When the reaction Al(hfac)* → Al* + hfac* on Al-terminated θ-CuAl2(001) precovered with 8.2 F per nm² (1.83 nm² cell, hfac: hexafluoroacetylacetonate) is calculated with r2SCAN+rVV10//rev-vdW-DF2 (remark: the same calculation in rev-vdW-DF2 missed its lab check on clean surfaces' barriers; the barrier may be too high, as the path starts above the reactants' lowest state; the surface itself rearranges; the layer rearranges into a higher form than its reference, and a lower one may exist; may include a further rebuilding of the surface; the clean surface's cell may differ in width; it binds differently on the clean surface), the transition-state energy relative to that on the clean surface, both referenced to the gas phase is 1.23 eV.
We ran optB88-vdW//rev-vdW-DF2 on the reaction N2H4* → NH2NH* + H* on Ir(211) precovered with 1.6 (Cp) per nm² (1.82 nm² cell) (remark: the same calculation in rev-vdW-DF2 missed its lab check on clean surfaces' barriers; the clean surface's cell may differ in width) and found that its transition-state energy relative to that on the clean surface, both referenced to the gas phase is 0.33 eV.
When the reaction WOCl4* → WOCl3* + Cl* on Si-terminated tetragonal WSi2(112) precovered with 7.2 H per nm² (1.24 nm² cell) is calculated with r2SCAN+rVV10//rev-vdW-DF2 (remark: the same calculation in rev-vdW-DF2 missed its lab check on clean surfaces' barriers; the layer rearranges into a higher form than its reference, and a lower one may exist; the clean surface was searched harder than the layer; DFT didn't follow the whole path; the clean surface's value is doubtful; it binds differently on the clean surface), the transition-state energy relative to that on the clean surface, both referenced to the gas phase is 1.16 eV.
When (CH3)3CNH2* → CH3C(CH2)(CH3)NH2* + H* on Ru(0001) precovered with 7.9 CO/nm² (lateral cell area: 1.02 nm²) is calculated with RPBE//rev-vdW-DF2, the transition-state energy relative to that on the clean surface, both referenced to the gas phase is 0.87 eV.
When the transfer of one chlorine atom from AlCl3* to the surface, leaving AlCl2*, on Al/Co-terminated CoAl(110) at an initial coverage of 14.3 Al* per nm² (lateral cell area: 0.91 nm²) is calculated with RPBE//rev-vdW-DF2 (remark: the clean surface's value is doubtful), the transition-state energy relative to that on the clean surface, both referenced to the gas phase is -1.00 eV.
We ran RPBE//rev-vdW-DF2 on SiHCl3* → SiHCl2* + Cl* on Co/Si-terminated CoSi(100) with 1.3 iPr-amd per nm² (1.56 nm² cell, iPr-amd: N,N'-diisopropylacetamidinate) (remark: the saddle is mainly another motion than the bond's breaking; it binds differently on the clean surface; the clean surface's cell may differ in width) and found that its transition-state energy relative to that on the clean surface, both referenced to the gas phase is 1.18 eV.
We ran r2SCAN+rVV10//rev-vdW-DF2 on the reaction SiCl4* → SiCl3* + Cl* on Si-terminated MnP-type RhSi(011) (axes b < a < c) precovered with 12.6 Si per nm² (1.58 nm² cell) (remark: the same calculation in rev-vdW-DF2 missed its lab check on clean surfaces' barriers; the search may have missed a lower arrangement of the layer; the saddle is mainly another motion than the bond's breaking; it binds differently on the clean surface) and found that its transition-state energy relative to that on the clean surface, both referenced to the gas phase is -0.41 eV.
We ran rev-vdW-DF2 on dissociation of adsorbed SiH2Cl2 into SiHCl2* and H* on Si-terminated NbSi2(10-12) bearing 7.8 CH3O per nm² (lateral cell area: 1.53 nm²) (remark: this method missed its lab check on clean surfaces' barriers; the saddle has no imaginary mode on a rigid slab; the surface itself rearranges; the layer rearranges into a higher form than its reference, and a lower one may exist; it binds differently on the clean surface) and found that its transition-state energy relative to that on the clean surface, both referenced to the gas phase is 2.03 eV.
When the reaction Ni(tmeda)Cl2* → NiCl2* + tmeda* on Al/Ni-terminated NiAl(110) precovered with 11.0 H per nm² (1.64 nm² cell, tmeda: tetramethylethylenediamine) is calculated with rev-vdW-DF2 (remark: this method missed its lab check on clean surfaces' barriers; the clean surface's value is doubtful; only an estimate, as no saddle converged; it binds differently on the clean surface), the transition-state energy relative to that on the clean surface, both referenced to the gas phase is 0.03 eV.
We ran r2SCAN+rVV10//rev-vdW-DF2 on the surface reaction HCOOH* → COOH* + H* on the (111) face of rhodium at an initial methylcyclopentadienyl (MeCp) coverage of 1.9 nm⁻² (lateral cell area: 1.57 nm²) (remark: the same calculation in rev-vdW-DF2 missed its lab check on clean surfaces' barriers; the slab's lower magnetic state isn't used; the clean surface's cell may differ in width; the clean surface's value is doubtful) and found that its transition-state energy relative to that on the clean surface, both referenced to the gas phase is 0.05 eV.
We ran r2SCAN+rVV10//rev-vdW-DF2 on the TiSi2(111) surface reaction Si2H6* → SiH3SiH2* + H* (C54 structure, Si-terminated slab, 15.4 at./nm² of preadsorbed F) (lateral cell area: 1.36 nm²) (remark: the same calculation in rev-vdW-DF2 missed its lab check on clean surfaces' barriers; the layer has a lower arrangement that the search missed; the surface itself rearranges; counts from the reactant's rearranged layer; the top may be too high, as its layer is in a higher form than the reactant's; may include a further rebuilding of the surface; it binds differently on the clean surface) and found that its transition-state energy relative to that on the clean surface, both referenced to the gas phase is 1.73 eV.
We ran RPBE//rev-vdW-DF2 on the reaction Si2H6* + Cl* → SiH3SiH2* + HCl* on Ru/Si-terminated CsCl-type RuSi(110) precovered with 7.2 Cl per nm² (lateral cell area: 0.97 nm²) (remark: the barrier may be far too high, as the path may not begin at the reactant's lowest pose; the layer rearranges into a higher form than its reference, and a lower one may exist; it binds differently on the clean surface) and found that its transition-state energy relative to that on the clean surface, both referenced to the gas phase is 2.61 eV.
We ran r2SCAN+rVV10//rev-vdW-DF2 on loss of an H atom from surface-bound Mo((CH3)3CN)2(N(CH3)2)2, leaving Mo((CH3)3CN)2(CH3NCH2)(N(CH3)2)* and H* on Mo(321) with a 5.4 Si/nm² precoverage (lateral cell area: 1.67 nm²) (remark: the same calculation in rev-vdW-DF2 missed its lab check on clean surfaces' barriers; the clean surface's value is doubtful) and found that its transition-state energy relative to that on the clean surface, both referenced to the gas phase is 2.16 eV.
When the decomposition of surface-bound Si3H8 to surface-bound SiH3SiHSiH3 and H on Si-terminated PtSi(011) (b < a < c) bearing an F precoverage of 5.1 per nm² (lateral cell area: 1.58 nm²) is calculated with RPBE//rev-vdW-DF2 (remark: it binds differently on the clean surface), the transition-state energy relative to that on the clean surface, both referenced to the gas phase is 0.69 eV.
When the reaction SiH3CH3* → SiH2CH3* + H* on Si-terminated IrSi(011) (axes b < a < c) precovered with 4.4 PF3 per nm² (lateral cell area: 1.57 nm²) is calculated with rev-vdW-DF2 (remark: this method missed its lab check on clean surfaces' barriers; the clean surface's value is doubtful), the transition-state energy relative to that on the clean surface, both referenced to the gas phase is 0.26 eV.
We ran r2SCAN+rVV10//rev-vdW-DF2 on Si3H8(a) → SiH3SiHSiH3(a) + H(a) on Si-terminated TaSi2(10-12) predosed to a coverage of 15.7 F atoms/nm² (lateral cell area: 1.53 nm²) (remark: the same calculation in rev-vdW-DF2 missed its lab check on clean surfaces' barriers; the layer has a lower arrangement that the search missed; the surface itself rearranges; counts from the reactant's rearranged layer; the top may be too high, as its layer is in a higher form than the reactant's; the search may have missed a lower arrangement of the layer; may include a further rebuilding of the surface; it binds differently on the clean surface) and found that its transition-state energy relative to that on the clean surface, both referenced to the gas phase is 1.59 eV.
When the reaction Ru(dmbd)(CO)3* → Ru(dmbd)(CO)2* + CO* on Al-terminated RuAl(100) precovered with 4.3 C2H5 per nm² (1.61 nm² cell, dmbd: 2,3-dimethylbutadiene) is calculated with RPBE//rev-vdW-DF2 (remark: the saddle has no imaginary mode on a rigid slab; it binds differently on the clean surface), the transition-state energy relative to that on the clean surface, both referenced to the gas phase is 2.43 eV.
When the reaction SiCl4* → SiCl3* + Cl* on Ni/Si-terminated NiSi(111) precovered with 1.9 (EtCp) per nm² (1.54 nm² cell) is calculated with optB88-vdW//rev-vdW-DF2 (remark: the same calculation in rev-vdW-DF2 missed its lab check on clean surfaces' barriers; the clean surface's cell may differ in width), the transition-state energy relative to that on the clean surface, both referenced to the gas phase is -0.11 eV.
We ran rev-vdW-DF2 on the reaction Ni(CH2CHCH2)2* → Ni(CH2CHCH2)* + CH2CHCH2* on Ni-terminated δ-Ni2Si(100) (axes b < a < c) precovered with 6.7 CH3 per nm² (lateral cell area: 1.05 nm²) (remark: this method missed its lab check on clean surfaces' barriers; the layer rearranges into a higher form than its reference, and a lower one may exist; DFT didn't follow the whole path; it binds differently on the clean surface) and found that its transition-state energy relative to that on the clean surface, both referenced to the gas phase is 3.77 eV.
When the reaction Co(Me-amd)2* → Co(CH3NC(CH2)NCH3)(Me-amd)* + H* on Si-terminated CoSi2(111) precovered with 6.1 Co per nm² (1.49 nm² cell, Me-amd: N,N'-dimethylacetamidinate) is calculated with rev-vdW-DF2 (remark: this method missed its lab check on clean surfaces' barriers; the program warned about an electronic state; the clean surface was searched harder than the layer; it binds differently on the clean surface), the transition-state energy relative to that on the clean surface, both referenced to the gas phase is -0.11 eV.
When the reaction RhCl3* + H* → RhCl2* + HCl* on Al/Rh-terminated RhAl(110) precovered with 11.9 H per nm² (1.01 nm² cell) is calculated with rev-vdW-DF2 (remark: this method missed its lab check on clean surfaces' barriers; the layer rearranges into a higher form than its reference, and a lower one may exist; the clean surface's value is doubtful), the transition-state energy relative to that on the clean surface, both referenced to the gas phase is 1.45 eV.
When the reaction AlH3(N(CH3)3)* → AlH2(N(CH3)3)* + H* on Al-terminated Al3Ti(110) precovered with 7.1 Br per nm² (lateral cell area: 1.4 nm²) is calculated with rev-vdW-DF2 (remark: this method missed its lab check on clean surfaces' barriers; the layer has a lower arrangement that the search missed; the surface itself rearranges; the layer rearranges into a higher form than its reference, and a lower one may exist; the search may have missed a lower arrangement of the layer; may include a further rebuilding of the surface; it binds differently on the clean surface), the transition-state energy relative to that on the clean surface, both referenced to the gas phase is 0.51 eV.
When AlCl3(a) → AlCl2(a) + Cl(a) on Al-terminated Al3Ta(110) predosed to a coverage of 7.2 Br atoms/nm² (lateral cell area: 1.4 nm²) is calculated with optB88-vdW//rev-vdW-DF2 (remark: the same calculation in rev-vdW-DF2 missed its lab check on clean surfaces' barriers; the layer has a lower arrangement that the search missed; the surface itself rearranges; may include a further rebuilding of the surface; it binds differently on the clean surface), the transition-state energy relative to that on the clean surface, both referenced to the gas phase is 1.48 eV.